{"formula": "nickel manganese sulfide (Ni2MnS3)", "sg": "R-3c, rhombohedral", "xc": "r2SCAN", "magnetization M [Bohr magnetons per atom]": 0.0}
{"formula": "rubidium barium oxide (Rb12Ba6O)", "sg": "R-3, rhombohedral", "xc": "r2SCAN", "remark": "the magnetic order is undecided", "magnetization M [Bohr magnetons per atom]": 0.3}